Computed values

Crystal	Space group	System	Theory	Remark	Result
Ba1 Fe1 O8 S2	No. 147	neutral copper at an interstitial site (Cu_{i}), cell size N_atoms = 36	PBEsol+DMFT	-	maximum PM-phase persistent d-shell moment 3.889 μB; maximum instantaneous local moment of a d shell 3.905 μB
Hf-Mn-Ir compound HfMnIr2	No. 225	ruthenium atom occupying an iridium lattice site (RuIr), substituted fraction x = 1/16	PBEsol+DMFT	-	maximum PM-phase persistent d-shell moment 4.019 μB; maximum instantaneous local moment of a d shell 4.112 μB
Ru-Ir compound Ru7Ir3	No. 187	-	PBEsol+DMFT	-	maximum PM-phase persistent d-shell moment 0.109 μB; maximum instantaneous local moment of a d shell 1.585 μB
Fe2CoNi4	I4/mmm	-	PBEsol+DMFT	-	maximum PM-phase persistent d-shell moment 2.064 μB; maximum instantaneous local moment of a d shell 2.523 μB
cubic perovskite BaMoO3	No. 221	-	PBEsol+DMFT	-	maximum PM-phase persistent d-shell moment 0.483 μB; maximum instantaneous local moment of a d shell 1.791 μB
Ag1 Cr1 F2 Te1	No. 10	-	PBEsol+DMFT	-	maximum PM-phase persistent d-shell moment 3.493 μB; maximum instantaneous local moment of a d shell 3.589 μB
Ti-Au-In compound TiAuIn	No. 63	-	PBEsol+DMFT	-	maximum PM-phase persistent d-shell moment 0.582 μB; maximum instantaneous local moment of a d shell 1.773 μB; effective mass enhancement 1.468
lanthanum nickel copper germanide (La2NiCuGe2)	No. 187	(11-20)-oriented surface, 4.2-Å-thick slab	PBEsol+DMFT	-	maximum PM-phase persistent d-shell moment 0.189 μB; maximum instantaneous local moment of a d shell 1.003 μB; effective mass enhancement 1.195
Ta-V-Fe compound TaV2Fe3	No. 123	neutral vanadium vacancy (Vac_{V}), cell size N_atoms = 24	PBEsol+DMFT	-	maximum PM-phase persistent d-shell moment 0.350 μB; maximum instantaneous local moment of a d shell 1.843 μB
Co-Ag-Cu compound Co2AgCu3	No. 156	nickel atom occupying a copper lattice site (NiCu) (next to 3 Ag and 9 Cu), 16.7% Ni doping	PBEsol+DMFT	-	maximum PM-phase persistent d-shell moment 0.966 μB; maximum instantaneous local moment of a d shell 1.671 μB
(100)-oriented O4 Si1 Ti1 surface	No. 113	10.9-Å-thick slab	PBEsol+DMFT	-	maximum PM-phase persistent d-shell moment 0.022 μB; maximum instantaneous local moment of a d shell 1.184 μB
iron nickel phosphide (FeNi3P2)	No. 15	neutral phosphorus-on-nickel antisite defect (PNi) (12-fold site), cell size N_atoms = 24	PBEsol+DMFT	-	maximum PM-phase persistent d-shell moment 0.210 μB; maximum instantaneous local moment of a d shell 1.687 μB
antiperovskite Fe3NiN	-	cobalt atom occupying a nickel lattice site (CoNi), substituted fraction x = 1/8	PBEsol+DMFT	-	maximum PM-phase persistent d-shell moment 1.401 μB; maximum instantaneous local moment of a d shell 2.192 μB
lanthanum iron zinc carbide (La2FeZnC)	No. 123	gallium atom occupying a zinc lattice site (GaZn), 25% Ga doping	PBEsol+DMFT	-	maximum PM-phase persistent d-shell moment 0.803 μB; maximum instantaneous local moment of a d shell 1.980 μB
Y-Rh-Ga-Sn compound Y3RhGa3Sn2	No. 189	(10-10)-oriented surface, 6.2-Å-thick slab	PBEsol+DMFT	-	maximum PM-phase persistent d-shell moment 0.000 μB; maximum instantaneous local moment of a d shell 1.207 μB; effective mass enhancement 1.008
Ni7Sn	P-6m2	Pt substituting for Ni (site 1 of 3), 1 in 21	PBEsol+DMFT	-	maximum PM-phase persistent d-shell moment 0.346 μB; maximum instantaneous local moment of a d shell 1.049 μB
C8 Cr2 Mo4 Ti1 W1	No. 42	-	PBEsol+DMFT	-	maximum PM-phase persistent d-shell moment 0.097 μB; maximum instantaneous local moment of a d shell 1.846 μB; effective mass enhancement 1.087
V-Mn-Al compound VMnAl2	No. 123	neutral aluminum-on-vanadium antisite defect (Al_{V}), cell size N_atoms = 32	PBEsol+DMFT	-	maximum PM-phase persistent d-shell moment 2.720 μB; maximum instantaneous local moment of a d shell 3.062 μB
Sc-Cr-Ga compound ScCr2Ga4	No. 139	(101)-oriented surface, 3.9-Å-thick slab	PBEsol+DMFT	doubtful: the result may owe much to the strain of another method's geometry	maximum PM-phase persistent d-shell moment 0.581 μB; maximum instantaneous local moment of a d shell 2.062 μB
Mo2 S1 Te7 V2	No. 156	iron atom occupying a vanadium lattice site (Fe_{V}) (6-fold site), substituted fraction x = 1/6	PBEsol+DMFT	-	maximum PM-phase persistent d-shell moment 0.826 μB; maximum instantaneous local moment of a d shell 2.011 μB
hafnium tantalum niobium nitride (HfTa2Nb3N6)	No. 187	-	PBEsol+DMFT	-	maximum PM-phase persistent d-shell moment 0.057 μB; maximum instantaneous local moment of a d shell 1.569 μB
D022 VAl3	I4/mmm	-	PBEsol+DMFT	-	maximum PM-phase persistent d-shell moment 0.169 μB; maximum instantaneous local moment of a d shell 1.847 μB
Pt-Ni-Sn compound Pt4Ni3Sn	No. 139	(100)-oriented surface, 5.8-Å-thick slab	PBEsol+DMFT	-	maximum PM-phase persistent d-shell moment 0.686 μB; maximum instantaneous local moment of a d shell 1.067 μB; effective mass enhancement 2.429
iron cobalt germanide (Fe2Co5Ge)	No. 55	(100)-oriented surface, 4.9-Å-thick slab	PBEsol+DMFT	-	maximum PM-phase persistent d-shell moment 2.685 μB; maximum instantaneous local moment of a d shell 2.866 μB